We ran r2SCAN on MgPd₄Au₄ (I4/mmm) and found that its crystal elongation from the Wulff construction is 1, its flatness of the crystal's equilibrium form is 1.001, its weighted surface energy of the Wulff shape is 1.26 J m⁻², its formation energy at a particle size of 5 nm is -0.136 eV per atom and its Wadell sphericity of the Wulff polyhedron is 0.93. When Cu₂SnSe₂S (Cmc2₁) is calculated with PBEsol, the weighted surface energy of the Wulff shape is 0.293 J m⁻², the area fraction of the dominant facet family in the Wulff shape is 38 %, the flatness of the crystal's equilibrium form is 1.34, the crystal elongation from the Wulff construction is 1.01, the Wadell sphericity of the Wulff polyhedron is 0.85 and the formation energy at a particle size of 5 nm is -0.212 eV per atom. When Oᵢ in GaZr₄N₃ (P6₃/mmc) is calculated with r2SCAN, the single-atom oxygen binding energy in the host is 3.23 eV, the lattice volume expansion due to a single oxygen interstitial is 3.1 Å³ and the O-induced change in net cell magnetic moment (one atom added) is 0.00 μ_B. When the (190) surface of InAl2N3 (Cmc21) is calculated with r2SCAN, the γ_surf is 2.02 J m⁻². When the G-phase Mg₆Ni₁₆Ge₇ (100) surface (NSP calculation) is calculated with r2SCAN, the γ_surf is 1.77 J m⁻². We ran PBEsol on the Ir₂Si (001) surface (Pnma) and found that its γ_surf is 2.35 J m⁻². We ran r²SCAN+U on Na3MoO4 (Pmn21) and found that its calculated density is 3.07 g/cm^3 and its decomposition energy (negative if stable) is 60 meV atom⁻¹. When LaPd₂Pt₃ (P6/mmm) is calculated with LDA, the bulk modulus is 200 GPa. We ran HSE06 on CuGaTeS (Cc) and found that its calculated E_g is 1.62 eV. When the (100) surface of Bi24V2O41 (P222) is calculated with r2SCAN, the γ_surf is 0.67 J m⁻². When CaLa₂S₄ (calcium lanthanum sulphide) (I4̄2d) is calculated with HSE06, the calculated E_g is 3.00 eV. In experiments on CaLa2S4 (Th3P4 type, I-43d), the band gap is 2.7 eV (powder). We ran r2SCAN on Ca₃Ta₂O₈ (I4₁/a) and found that its calculated density is 5.93 g/cm^3, its decomposition energy (negative if stable) is 25 meV atom⁻¹ and its cohesive energy per atom is 6.76 eV per atom. When Sr₃Sc₄O₉ (R3) is calculated with an optimally tuned hybrid with spin-orbit coupling, the calculated E_g is 5.87 eV. We ran r²SCAN+rVV10 on Pu₂PCl₂ (R3̄m) and found that its V/N is 26.4 Å³ per atom. When Cuᵢ in Pd₁₅InBi₄ (P4/mmm) is calculated with r2SCAN (remark: with the framework broken), the single-atom copper binding energy in the host is -0.78 eV. When VO(AsO₄) (vanadyl arsenate) (P4/n) is calculated with r²SCAN+U, the calculated density is 3.97 g/cm^3 and the decomposition energy (negative if stable) is 11 meV atom⁻¹. When Zn₃BeSe₄ (I4̄2m) is calculated with r²SCAN with spin-orbit coupling, the linear spin-splitting coefficient at the conduction band minimum (r2SCAN) is 0.01 eV Å, the Rashba contribution to the spin texture at the conduction band edge (r2SCAN) is 0.00 % and the valley splitting at the valence band maximum (r2SCAN) is 0.000 meV. We ran r²SCAN+rVV10 on the TiNbP (210) surface (Pnma) and found that its work function φ is 4.12 eV. When the (112) surface of TaFeP (Pnma) (no spin) is calculated with r2SCAN, the γ_surf is 2.44 J m⁻². When the TmPd₆Si₄ (202̄1) surface (P6̄m2) is calculated with the study of adsorption in BEEF-vdW (on RPBE's structures), the BEEF-vdW ensemble spread of the H* binding energy is 0.08 eV, the BEEF-vdW ensemble spread of the O* binding energy is 0.34 eV and the spread of the difference between the H* and O* binding energies across the BEEF-vdW ensemble is 0.34 eV. When CaZn₂N₂ (P3̄m1) is calculated with r²SCAN, without spin-orbit coupling, at 300 K, the conduction-band density of states effective mass is 0.16 m_e and the hole DOS mass is 1.37 m_e. When Ho₂GaTe (Cmcm) is calculated with r²SCAN+rVV10, the modulus of elasticity in shear is 46 GPa and the Young's modulus of elasticity is 114 GPa. When CaMg₄Ga₂ (Cmmm) is calculated with r2SCAN, the ΔH_f is -0.25 eV per atom. We ran r2SCAN on VO (vanadium(II) oxide) (Pmmn) and found that its largest atom-resolved magnetic moment is 2.05 μ_B, its volume magnetization μ_0M is 0.00 T and its min(E_non-FM) − E_FM is -455.4 meV per magnetic atom.